With r2SCAN, we obtain for the WNbB (0 0 1) surface (Cmcm, no. 63) (slab thickness = 4.7 Å) a γ_surf of 3.78 J/m2.
With M11-L, we obtain for ordered CdSi₀.₅Ge₀.₅P₁.₅As₀.₅ (P1, no. 1) a harmonic mean of the directional hole effective masses of 0.246 m_0.
With r²SCAN-L, we obtain for Sb substituting for S (site 4 of 7) in NbW3S7Se (Cm) (1 in 14) (remark: doubtful: it includes the strain energy of another functional's geometry) a substitution energy of 2.52 eV.
Calculations on a Se-on-O substitution (Se_O) (site 3 of 3) in RuLaBa₂O₆ (P1̄, no. 2) (substituted fraction x = 1/24) with HISS (remark: not the ground state) yield a computed maximum bandgap in the neighbourhood of the Fermi energy of 2.688 eV, a computed E_LUMO − E_HOMO of 2.688 eV, a total spin moment ms of the cell of 12 Bohr magnetons and a highest spin moment of any atom of 1.969 Bohr magnetons.
Calculations on Al₄Cu₁₅Ag (P4/mmm, no. 123) with HSE06 yield an E_f of -0.13 eV per atom.
With PBEsol, we obtain for a Cd-on-Ag substitution (Cd_Ag) in InZnAg₂ (I4/mmm, no. 139) (substituted fraction x = 1/16) a DOS within ~0.4 eV of EF of 0.304 states/eV per atom.
With PBEsol, we obtain for WTa₅ (P4/mmm, no. 123) a mean atomic volume of 17.3 Å³/atom.
Calculations on the NiCo₂W (1 0 0) surface (I4̄m2, no. 119) (slab thickness = 5.3 Å) with PBEsol yield a DOS within ~0.2 eV of EF of 1.322 states/eV per atom, an electron spin polarization in an energy window around EF of -32.28 % and a highest spin moment of any atom of 1.369 Bohr magnetons.